LDA on PBEsol geometries run on copper dialuminide [I4/mcm], randomly distributed Ag_Al substitutional defects, 2.9 defects per 100 lattice sites, i.e. 4% of the Al sublattice finished: density of states at the Fermi level = 0.35 states/(eV atom)
RPBE on rescaled r2SCAN geometries run on moly disilicide [I4/mmm], freestanding 1.19 nm (101) film, 12-atomic-layer slab, Si-terminated on both sides, unrelaxed spacing of 0.99 Å to the subsurface Mo layer, ordered O adlayer of 7.4 atoms/nm² on the top surface finished: density of states at the Fermi level (per atom of the conductor) = 0.672 states/(eV atom)